DFT results

With DFT (PBE), we obtain for orthorhombic Ca2PbSnO6 (space group #25) a ρ of 5.295 g/cm^3, a ⟨d_NN⟩ of 2.112 Å, a lattice parameter along the a axis of 3.871 Å, a unit-cell edge length b of 7.763 Å, a cell parameter along the c axis of 5.239 Å and a mean Pb-site bond distance (CN = 5) of 2.144 Å.

With DFT (PBE), we obtain for tetragonal KNa2SbBr6 (space group #83) a ρ of 3.006 g/cm^3, a ⟨d_NN⟩ of 2.944 Å, a lattice parameter along the a axis of 8.086 Å, a cell parameter along the c axis of 5.799 Å and a first-shell ⟨d⟩ at the Br site of 2.844 Å.

With DFT (PBEsol), we obtain for hexagonal NiAl (space group #194) a ρ of 5.841 g/cm^3, a ⟨d_NN⟩ of 2.475 Å, a lattice parameter along the a axis of 2.707 Å, a cell parameter along the c axis of 7.678 Å and a mean Ni-site bond distance (CN = 12) of 2.591 Å. When NiAl (Pm-3m) is measured, the density is 5.86 g/cm³.

Calculations on monoclinic AgCu2Ge (space group #6) with DFT (r2SCAN) yield a ρ of 8.979 g/cm^3, a ⟨d_NN⟩ of 2.567 Å, a lattice parameter along the a axis of 4.673 Å, a unit-cell edge length b of 4.254 Å, a cell parameter along the c axis of 5.725 Å and a β angle of the conventional unit cell of 91.60 degrees.

Calculations on Li2TiMoO6 (space group R3) with DFT (PBE) yield a ρ of 4.065 g/cm^3, a ⟨d_NN⟩ of 1.870 Å, a lattice parameter along the a axis of 5.108 Å, a cell parameter along the c axis of 13.76 Å and a mean Ti-site bond distance (CN = 6) of 2.016 Å.

With DFT (PBEsol), we obtain for trigonal LaScO3 (space group #156) a ρ of 5.681 g/cm^3, a ⟨d_NN⟩ of 2.180 Å, a lattice parameter along the a axis of 3.680 Å, a cell parameter along the c axis of 5.780 Å and a mean La-site bond distance (CN = 7) of 2.446 Å. Experiment gives LaScO3 (perovskite, Pnma) a density of 5.786 g/cm³ (from unit-cell volume).

With PBE+D3(BJ), we obtain for In2SbBr (space group P-6m2) (at 4 GPa) a ρ of 7.177 g/cm^3, a ⟨d_NN⟩ of 2.993 Å, a distance from antimony to the closest atom in its first coordination shell of 3.137 Å, a largest Sb–ligand distance in the first coordination shell of 3.137 Å and a volumetric strain of -38.86 %.

Calculations on β-Mg3As2 (space group #164) with DFT (r2SCAN) yield a ρ of 3.494 g/cm^3, a ⟨d_NN⟩ of 2.663 Å, a lattice parameter along the a axis of 4.261 Å, a cell parameter along the c axis of 6.735 Å and a mean As-site bond distance (CN = 7) of 2.758 Å. When Mg3As2 (P-3m1) is measured, a = 4.26, c = 6.738 Å (hexagonal high-temperature modification). When Mg3As2 (Mn2O3 type, Ia-3) is measured, the density is 3.148 g/cm³.

Calculations on wurtzite InN (space group P63mc) with DFT (PBE) yield a ρ of 6.647 g/cm^3, a ⟨d_NN⟩ of 2.184 Å, a lattice parameter along the a axis of 3.583 Å, a cell parameter along the c axis of 5.791 Å and a mean In-site bond distance (CN = 4) of 2.187 Å. When it is measured, the density is 6810 kg/m³ (wurtzite, 300 K) and a = 3.548 Å (hexagonal).

With DFT (PBEsol), we obtain for cubic CsGeI3 (space group #221) a ρ of 4.807 g/cm^3, a ⟨d_NN⟩ of 3.179 Å, a lattice parameter along the a axis of 5.872 Å and a mean Ge-site bond distance (CN = 6) of 2.936 Å. As measured, it has a = 6.05 Å (cubic perovskite, 573 K).

With DFT-LDA, we obtain for cubic Ti3NiSi8 (space group #221) a ρ of 3.735 g/cm^3, a ⟨d_NN⟩ of 2.318 Å, a lattice parameter along the a axis of 5.747 Å and a mean Ti-site bond distance (CN = 8) of 2.587 Å.

With PBE+D3(BJ), we obtain for Re2SSe2Te (space group P3m1) a ρ of 9.694 g/cm^3, a ⟨d_NN⟩ of 2.504 Å, a lattice parameter along the a axis of 3.274 Å and a mean Re-site bond distance (CN = 6) of 2.542 Å.

With DFT-LDA, we obtain for tetragonal ordered Sr0.5Ca0.5HfO3 (space group #121) a ρ of 7.570 g/cm^3, a ⟨d_NN⟩ of 2.136 Å, a lattice parameter along the a axis of 5.585 Å, a cell parameter along the c axis of 8.166 Å and a mean Hf-site bond distance (CN = 6) of 2.049 Å.

With DFT (PBE), we obtain for TlAuSnF6 (space group P3m1) a ρ of 6.693 g/cm^3, a ⟨d_NN⟩ of 2.140 Å, a lattice parameter along the a axis of 6.001 Å, a cell parameter along the c axis of 5.044 Å and a mean Au-site bond distance (CN = 9) of 2.954 Å.

With rev-vdW-DF2, we obtain for hexagonal TaSnS2Te2 (space group #187) a ρ of 6.999 g/cm^3, a ⟨d_NN⟩ of 2.731 Å, a lattice parameter along the a axis of 3.648 Å, a cell parameter along the c axis of 12.74 Å and a mean Ta-site bond distance (CN = 6) of 2.800 Å.

With DFT (r2SCAN), we obtain for monoclinic Ga6PAs5 (space group #8) a ρ of 5.111 g/cm^3, a ⟨d_NN⟩ of 2.423 Å, a lattice parameter along the a axis of 17.33 Å, a unit-cell edge length b of 3.984 Å, a cell parameter along the c axis of 7.969 Å and a β angle of the conventional unit cell of 103.3 degrees.

With DFT (PBEsol), we obtain for monoclinic GaAlS3 (space group #8) a ρ of 3.413 g/cm^3, a ⟨d_NN⟩ of 2.293 Å, a lattice parameter along the a axis of 15.29 Å, a unit-cell edge length b of 3.611 Å, a cell parameter along the c axis of 6.975 Å and a β angle of the conventional unit cell of 103.0 degrees.

Calculations on InGaB2N4 (space group P-42m) with DFT (PBE) yield a ρ of 5.787 g/cm^3, a ⟨d_NN⟩ of 1.758 Å, a lattice parameter along the a axis of 4.100 Å, a cell parameter along the c axis of 4.475 Å and a mean B-site bond distance (CN = 4) of 1.670 Å.

Calculations on PbF2 (space group Fm-3m) (+1.2% biaxial strain in the (001) plane) with DFT (PBE) yield a ρ of 7.474 g/cm^3, a ⟨d_NN⟩ of 2.606 Å, a distance from lead to the closest atom in its first coordination shell of 2.606 Å, a largest Pb–ligand distance in the first coordination shell of 2.606 Å and an out-of-plane strain ε_⊥ for the (001) orientation of -1.131 %. When unstrained PbF2 (cubic, fluorite type (C1), Fm-3m) is measured, the density is 7.658 g/cm³.

Calculations on trigonal MnCrP2 (space group #164) with DFT (PBE) yield a ρ of 5.647 g/cm^3, a ⟨d_NN⟩ of 2.315 Å, a lattice parameter along the a axis of 3.147 Å, a cell parameter along the c axis of 5.791 Å and a mean Cr-site bond distance (CN = 6) of 2.340 Å.

Calculations on zincblende CdTe (uniaxial strain ε = +3.6% along [001]) with DFT (PBEsol) yield a ρ of 5.846 g/cm^3, a ⟨d_NN⟩ of 2.810 Å, a distance from tellurium to the closest atom in its first coordination shell of 2.810 Å, a largest Te–ligand distance in the first coordination shell of 2.810 Å and a mean lateral strain ε_lat of -1.415 %. When unstrained CdTe (cubic, F-43m) is measured, the density is 5.87 g/cm³ (300 K).

Calculations on WMnFe4 (space group P63mc) with DFT (PBEsol) yield a ρ of 11.29 g/cm^3, a ⟨d_NN⟩ of 2.383 Å, a lattice parameter along the a axis of 4.581 Å, a cell parameter along the c axis of 7.485 Å and a mean W-site bond distance (CN = 16) of 2.716 Å.

With DFT (PBEsol), we obtain for tetragonal Cs2NaSbCl6 (space group #123) (P4/mmm ordering, 67% unlike pairs) a ρ of 3.340 g/cm^3 and a ⟨d_NN⟩ of 2.861 Å.

With DFT (PBEsol), we obtain for KCaZrBiO6 (space group F-43m) a ρ of 5.607 g/cm^3, a ⟨d_NN⟩ of 2.230 Å, a lattice parameter along the a axis of 8.258 Å and a mean Bi-site bond distance (CN = 6) of 2.073 Å.